LiIr (space group P-6m2) by PBEsol + Boltzmann transport (remark: the same calculation in r2SCAN missed its lab check) => electron-phonon resistivity at 373 K along [100] 7.50 micro-ohm cm, ρc(373 K), phonon-limited 1880 micro-ohm cm, directionally averaged electron-phonon resistivity at 373 K 11.2 micro-ohm cm
CrB-type HfAl (space group Cmcm) by RPBE + Boltzmann transport (remark: the same calculation in r2SCAN missed its lab check) => electron-phonon resistivity at 373 K along [100] 21.5 micro-ohm cm, ρb(373 K), phonon-limited 61.2 micro-ohm cm, ρc(373 K), phonon-limited 50.6 micro-ohm cm, directionally averaged electron-phonon resistivity at 373 K 36.3 micro-ohm cm
body-centered tetragonal In by r2SCAN + Boltzmann transport => electron-phonon resistivity at 373 K along [100] 12.4 micro-ohm cm, ρc(373 K), phonon-limited 13.3 micro-ohm cm, directionally averaged electron-phonon resistivity at 373 K 12.7 micro-ohm cm
Nb₃Be₂ (space group P4/mbm) by r2SCAN + Boltzmann transport (remark: this method missed its lab check; the mean free path is too short for Boltzmann transport to be reliable) => electron-phonon resistivity at 373 K along [100] 62.8 micro-ohm cm, ρc(373 K), phonon-limited 37.7 micro-ohm cm, directionally averaged electron-phonon resistivity at 373 K 51.4 micro-ohm cm
α-WC by PBEsol + Boltzmann transport (remark: the same calculation in r2SCAN missed its lab check) => electron-phonon resistivity at 373 K along [100] 15.5 micro-ohm cm, ρc(373 K), phonon-limited 15.9 micro-ohm cm, directionally averaged electron-phonon resistivity at 373 K 15.6 micro-ohm cm
C40 TaSi2 (space group P6222) by r2SCAN + Boltzmann transport (remark: this method missed its lab check) => electron-phonon resistivity at 373 K along [100] 49.8 micro-ohm cm, ρc(373 K), phonon-limited 27.3 micro-ohm cm, directionally averaged electron-phonon resistivity at 373 K 39.1 micro-ohm cm
FeB-type TiSi (space group Pnma) by PBEsol + Boltzmann transport (remark: the same calculation in r2SCAN missed its lab check) => electron-phonon resistivity at 373 K along [100] 26.2 micro-ohm cm, ρb(373 K), phonon-limited 26.4 micro-ohm cm, ρc(373 K), phonon-limited 25.1 micro-ohm cm, directionally averaged electron-phonon resistivity at 373 K 25.9 micro-ohm cm
SrCu₂Si₂ (space group I4/mmm) by r2SCAN + Boltzmann transport (remark: this method missed its lab check) => electron-phonon resistivity at 373 K along [100] 15.1 micro-ohm cm, ρc(373 K), phonon-limited 10.0 micro-ohm cm, directionally averaged electron-phonon resistivity at 373 K 12.9 micro-ohm cm
Ni₂B (space group I4/mcm) by RPBE + Boltzmann transport (remark: the same calculation in r2SCAN missed its lab check) => electron-phonon resistivity at 373 K along [100] 14.5 micro-ohm cm, ρc(373 K), phonon-limited 9.65 micro-ohm cm, directionally averaged electron-phonon resistivity at 373 K 12.4 micro-ohm cm
Nb₂B₃ (space group Cmcm) by RPBE + Boltzmann transport (remark: the same calculation in r2SCAN missed its lab check) => electron-phonon resistivity at 373 K along [100] 17.0 micro-ohm cm, ρb(373 K), phonon-limited 23.0 micro-ohm cm, ρc(373 K), phonon-limited 12.5 micro-ohm cm, directionally averaged electron-phonon resistivity at 373 K 16.4 micro-ohm cm
hexagonal ReB2 (space group P63/mmc) by RPBE + Boltzmann transport (remark: the same calculation in r2SCAN missed its lab check) => electron-phonon resistivity at 373 K along [100] 17.8 micro-ohm cm, ρc(373 K), phonon-limited 4.34 micro-ohm cm, directionally averaged electron-phonon resistivity at 373 K 8.76 micro-ohm cm
Mo3B2 (space group P4/mbm) by PBEsol + Boltzmann transport (remark: the same calculation in r2SCAN missed its lab check) => electron-phonon resistivity at 373 K along [100] 23.2 micro-ohm cm, ρc(373 K), phonon-limited 37.6 micro-ohm cm, directionally averaged electron-phonon resistivity at 373 K 26.6 micro-ohm cm
CaCo₂Si₂ (space group I4/mmm) by r2SCAN + Boltzmann transport (remark: this method missed its lab check) => electron-phonon resistivity at 373 K along [100] 18.4 micro-ohm cm, ρc(373 K), phonon-limited 11.0 micro-ohm cm, directionally averaged electron-phonon resistivity at 373 K 15.0 micro-ohm cm
YNi₂Ge₂ (space group I4/mmm) by r2SCAN + spin-orbit coupling + Boltzmann transport (remark: the same calculation in r2SCAN missed its lab check) => electron-phonon resistivity at 373 K along [100] 37.5 micro-ohm cm, ρc(373 K), phonon-limited 19.7 micro-ohm cm, directionally averaged electron-phonon resistivity at 373 K 28.8 micro-ohm cm
MgAu₂Ga (space group P6₃/mmc) by RPBE + Boltzmann transport (remark: the same calculation in r2SCAN missed its lab check) => electron-phonon resistivity at 373 K along [100] 11.0 micro-ohm cm, ρc(373 K), phonon-limited 37.6 micro-ohm cm, directionally averaged electron-phonon resistivity at 373 K 14.3 micro-ohm cm
Ni2Ga3 (space group P-3m1) by r2SCAN + Boltzmann transport (remark: this method missed its lab check) => electron-phonon resistivity at 373 K along [100] 7.86 micro-ohm cm, ρc(373 K), phonon-limited 11.5 micro-ohm cm, directionally averaged electron-phonon resistivity at 373 K 8.79 micro-ohm cm